When a sheet of CdTeMoO6 (+1.5% biaxial strain in its plane) is calculated with DFT (PBE), the ionization energy is 7.74 eV.
We ran WC on an atomically thin sheet of WSSe (uniaxially strained by +1.5% along a shortest lattice vector) (remark: doubtful) and found that its ionization energy is 5.07 eV.
When an atomically thin sheet of HfSnS4 is calculated with DFT (PBE), the ionization energy is 6.61 eV.
We ran HSE06@PBE on an atomically thin sheet of In4AlGaSe6 (remark: doubtful) and found that its ionization energy is 6.42 eV.